First-principles data

crystal & symmetry & case & theory & remark & result \\
\hline
tetragonal MgNiSi & P4/nmm & (100) face, slab thickness = 3.8 Å & HSE & doubtful: it includes the strain energy of another functional's geometry & surface energy 1.3 J/m2 \\
orthorhombic ordered LaPdSi$_{0.5}$Ge$_{1.5}$ & Amm2 & - & rev-vdW-DF2 & doubtful: it includes the strain energy of another functional's geometry & formation enthalpy -0.8 eV per atom \\
W3MoS3Se5 & Pm & neutral S interstitial, 24-atom cell & PBE0 & - & computed largest gap near E$_{F}$ 1.678 eV; computed occupied-unoccupied gap 1.678 eV \\
tetragonal RuCu$_{3}$Zn$_{4}$ & P4/mmm & silver dopant on a zinc site, 1 in every 16 substituted & rev-vdW-DF2 & - & near-Fermi-level density of states (DOS, window half-width ≈ 0.4 eV) 0.352 states/eV per atom \\